Mo₂S₈SnZr (P2/m), pressurized to 4 GPa; r2SCAN; D(E) averaged from about 0.4 eV below to about 0.4 eV above E_F 0.297 states/eV per atom
Se₅Ta (Cmcm); HSEsol; D(E) averaged from about 0.4 eV below to about 0.4 eV above E_F 0.266 states/eV per atom
L12 Ni3Ge (Pm-3m), at 9 GPa; MS-B86bl; D(E) averaged from about 0.4 eV below to about 0.4 eV above E_F 0.598 states/eV per atom
SSc₄Se₂Si (Cmmm); LDA; D(E) averaged from about 0.4 eV below to about 0.4 eV above E_F 0.413 states/eV per atom
CuInO₄Sb (Imma); PBEsol+D3(BJ); D(E) averaged from about 0.4 eV below to about 0.4 eV above E_F 0.260 states/eV per atom
Al₃InLa₄Zn₄ (Pm); HISS; D(E) averaged from about 0.4 eV below to about 0.4 eV above E_F 0.416 states/eV per atom
Hf₃Rh₄Si₄Ti (Cm); HSE06; D(E) averaged from about 0.4 eV below to about 0.4 eV above E_F 0.496 states/eV per atom
CaCu₂O₃ (Pmmn), +1.5% [100] uniaxial strain; SG4; D(E) averaged from about 0.4 eV below to about 0.4 eV above E_F 0.290 states/eV per atom; strain energy 1.150 meV per atom; axial stress under uniaxial loading (tensile positive) 2.166 GPa